[rev-vdW-DF2] hydroxylated (101) face of α-cristobalite SiO2 with 4.9 OH nm⁻² present as single silanols, band of the O-H stretch of weakly hydrogen-bonded OH bonded to Si (one mode per cell) at the reacting site after the step O-HfCl3* + glycol → O-HfCl2(OCH2CH2OH)* + HCl (earlier: HfCl4 binds at O-H and loses Cl as HCl), A_cell = 1.6 nm² (remark: not checked against measurements; the product may have lower forms): surface-normal component of the infrared intensity per cell = 11 km/mol
[DFT-PBEsol] otherwise H-covered Si(110), band of the Si-H stretch of SiH bonded to three Si (2 modes per cell) at the reacting site before the step Br* + H* → HBr(g) (at two bonded surface atoms (Ge-Br and Ge-H)), 1.3 nm² cell (remark: not checked against measurements; rough, from few k-points): IR intensity per cell summed over both in-plane directions = 37 km/mol
[DFT-PBEsol] hydroxylated monoclinic HfO2(-111) slab carrying 2.3 bridging and 2.3 terminal OH groups per square nanometer, band of the symmetric N-C stretch of CH3 bonded to N (one mode per cell) at the reacting site after the step O-H* + SiMe2(NMe2)2 → O-SiMe2(NMe2)* + HNMe2, A_cell = 1.3 nm² (remark: not checked against measurements; the product may have lower forms): surface-normal component of the infrared intensity per cell = 19 km/mol
[r2SCAN+rVV10] β-Si3N4(0001) with 6.0 NH2/nm² and 6.0 NH/nm², band of the N-H stretch of hydrogen-bonded NH bonded to two Si (one mode per cell) at the reacting site after the step N-H* + HfI4 → N-HfI3* + HI, A_cell = 1.5 nm² (remark: not checked against measurements; the product may have lower forms): surface-normal component of the infrared intensity per cell = 36 km/mol